hydroxylated (101) face of α-cristobalite SiO2 with 4.9 OH nm⁻² present as single silanols, band of the symmetric C-H stretch of CH3 bonded to Si (3 modes per cell) at the reacting site before the step O-SiMe3* + InMe3 → O-InMe2* + SiMe4 (earlier: SiMe3(NMe2) binds at O-H and loses NMe2 as HNMe2), 1.6 nm² cell
functional: DFT-PBEsol
remark: not checked against measurements
IIR per cell (E ⊥ surface): 1.6 km/mol

transition-state structure for O diffusing into ScSi(010) (Sc termination), axes c < a < b, 1.7 O atoms/nm², between its most stable site up to 2.15 Å deep and that 2.15 to 4.3 Å deep
functional: rev-vdW-DF2
remark: run without spin, though it may be magnetic
h_O above the clean-surface top atomic plane: -2.97 Å
closest oxygen–silicon contact distance: 1.74 Å
closest oxygen–scandium contact distance: 2.09 Å
Bader charge on O: -1.55 e

amorphous InGaZnO4 with 6.9 OH per nm², surface O atom (bonded to Ga, and to Si of the adsorbate; 0.9 Å below the adsorbate-free surface's top heavy atom) beside the adsorbed product of the step O-Si(OEt)3* + H2O → O-Si(OH)(OEt)2* + EtOH (earlier: Si(OEt)4 binds at O-H and loses OEt as EtOH), coverage 0.86 per nm²
functional: r2SCAN+rVV10
remark: one small patch, and a learned potential made the glass; the surface is metastable, as it has a lower form; the product may have lower forms
r(O-Ga): 1.79 Å
O–Si bond length to the adsorbate: 1.60 Å

amorphous InGaZnO_x (In/Ga/Zn molar ratio 1/2/1), O atom (bonded to 1 In, 1 Ga and 1 Zn; 3.05 Å from the defect) at interstitial H (charge -1; as a hydroxyl; nearest metals Ga at 2.2 Å, Zn at 2.4 Å, Zn at 2.5 Å, Ga at 2.5 Å and Zn at 2.6 Å)
functional: HSE06 on r2SCAN geometries
remark: such values missed their lab check; a learned potential made the glass; metals trap two of the electrons, and in HSE06 such forms are almost never as stable as charge +1; includes a lasting rearrangement of the glass
¹⁷O NMR quadrupolar coupling parameter C_Q: 5.71 MHz

OH-terminated m-ZrO2(-111) (4.5 bridging OH nm⁻²), N atom (in C3H9NOZr; bonded to 2 C and Zr) of the adsorbed product of the step (O)2Zr(NEtMe)2* + H2O → (O)2Zr(NEtMe)(OH)* + HNEtMe (earlier: Zr(NEtMe)4 binds at O-H and loses NEtMe as HNEtMe, then the grafted group loses NEtMe as HNEtMe to another O-H), coverage 0.75 per nm²
functional: PBEsol ΔSCF on r2SCAN+rVV10 geometries
remark: its lab check passed, but had no case like this; the product may have lower forms
N 1s BE (vs. E_vac of the adsorbate-free surface, one-point calibration to experiment): 402.41 eV

alpha-Al2O3, Ta_Al defect, charge 0, spin 1, about C3 symmetry, nucleus: Al with 6 O at 1.84 to 1.98 Å, 3.57 Å from the atom with the most spin, mean of 3 alike
functional: r2SCAN on HSE06 geometries
remark: the isotropic part lacks core polarization
²⁷Al Fermi contact coupling A_iso: 11.2 MHz
axial part b of the aluminum-27 hyperfine interaction (A∥ = A_iso + 2b): 0.75 MHz

gaseous MoO2Cl(NEt2), name: chloro(diethylamido)dioxomolybdenum
functional: binary-encounter-Bethe (BEB) theory on G0W0 levels//ωB97X-D3(BJ)
remark: not checked against measurements
total cross section for ionization by electron impact at 10 eV: 0.0344 Å²
total cross section for ionization by electron impact at 12 eV: 0.416 Å²
total cross section for ionization by electron impact at 15 eV: 2.50 Å²
total cross section for ionization by electron impact at 20 eV: 7.79 Å²
total cross section for ionization by electron impact at 30 eV: 15.6 Å²
total cross section for ionization by electron impact at 50 eV: 22.3 Å²

polar orthorhombic (Pca21) Hf0.5Zr0.5O2 with Zn on 3.12% of the cation sites and compensating vacancies on 1.56% of the O sites, clamped to the polar phase's (001) plane at -2% biaxial strain, in its own lowest orientation, one quasi-random Zr16Hf15ZnO63 cell
functional: HSE06 on r2SCAN+rVV10 geometries
remark: not checked against measurements
energy difference from the polar Pca2_1 film, E − E_film(Pca2_1): -28.3 meV per formula unit

Si2H6 adsorbed on Si-terminated Mo3Si(110) precovered with 3.0 CO per nm², 1.35 nm² cell
functional: optB88-vdW//rev-vdW-DF2
remark: the same calculation in rev-vdW-DF2 missed its lab check on clean surfaces; an adsorbate has partly split
binding energy to the surface (negative if bound): -1.55 eV
E_ads − E_ads(clean surface), positive if weaker: -0.02 eV

reaction [WO2(C2HO4)(C2O4)(OH)]²⁻ + C2H2O4 ⇌ [WO(C2O4)3]²⁻ + 2 H2O in aqueous solution, ligand, in any protonation state: oxalate
functional: ωB97M-V/SMD//B3LYP-D4 with no outer waters
remark: not checked against measurements, and ωB97M-V/SMD's mean absolute error on binding constants is 9.3 log units
logarithm of the equilibrium constant (log_10 K) at 25 °C: 1.6
standard reaction Gibbs energy at 25 °C: -8.9 kJ mol⁻¹

periclase (MgO), Rh_Mg defect, net spin 1 μB at charge +2 and 0 μB at charge +1
functional: DD-r2SCAN
remark: the carrier changes its orbital on the way; such barriers missed their lab check, and real ones can be far lower
Marcus hole-capture barrier, q = +1: 0.04 eV

reaction Cu(hfac)2* + H* → Cu(hfac)* + Hhfac* on Al/Cu-terminated η2-CuAl(001) (axes b < c < a), Hhfac: hexafluoroacetylacetone (enol), hfac: hexafluoroacetylacetonate
functional: harmonic transition-state theory on optB88-vdW//rev-vdW-DF2
remark: the same calculation in rev-vdW-DF2 missed its lab check on barriers
base-10 logarithm of the per-site forward rate constant in s⁻¹ at 200 °C and unit coverages: -4.5
base-10 logarithm of the per-site forward rate constant in s⁻¹ at 300 °C and unit coverages: -1.3
base-10 logarithm of the per-site forward rate constant in s⁻¹ at 400 °C and unit coverages: 0.9
300 °C reverse rate constant per site at unit coverages, log10(k/s⁻¹): -8.5

substitutional boron on an tantalum site in a-Cu50Ta50, mean over sites
functional: PBEsol on r2SCAN geometries
remark: not checked against measurements; a learned potential made the glass; some hops don't start from their lowest state; some hops differ from the host atom's; only 1 site gave a value; sites were chosen for an easy hop of the host's atom
solute–vacancy binding energy for an adjacent Ta vacancy (positive = attraction): -0.69 eV

bare TiN(100), reaction ZnEt* → Zn* + Et* (further dissociation; following ZnEt2 → ZnEt* + Et*; the grafted Zn is bonded to one N of the surface), 1.16 nm² cell
functional: r2SCAN+rVV10
ΔE_ZPE for the forward barrier, measured from the beginning of the path: -0.02 eV

amorphous In-Zn oxide (In:Zn = 1:5), Zn atom (bonded to 3 O; to 4 O without the defect; 1.67 Å from the defect) at an O vacancy (charge 0; the missing O was bonded to 4 Zn; nearest metals Zn at 1.7 Å, Zn at 1.7 Å, Zn at 1.8 Å, Zn at 2.4 Å and Zn at 3.2 Å)
functional: LAK on r2SCAN geometries
remark: such values missed their lab check; a learned potential made the glass
QCC C_Q for Zn-67: 13.9 MHz

exchange reaction AlH2(CH3)(g) + SiH4(g) → AlH3(g) + SiH3CH3(g)
functional: r2SCAN-D4//ωB97X-D3(BJ)
remark: not checked against measurements
298 K reaction enthalpy: 5.5 kJ mol⁻¹